Crystal; System; Functional; Remark; Mean length of the stretching bonds [Å]
NH2/NH-terminated β-Si3N4(10-10) (4.5 NH2 nm⁻², 4.5 NH nm⁻²); band of the N-H stretch of weakly hydrogen-bonded NH bonded to Hf and Si (one mode per cell) at the reacting site after the step N-H* + Hf(NMe2)4 → N-Hf(NMe2)3* + HNMe2, 1.3 nm² surface cell; rev-vdW-DF2; the product may have lower forms; 1.024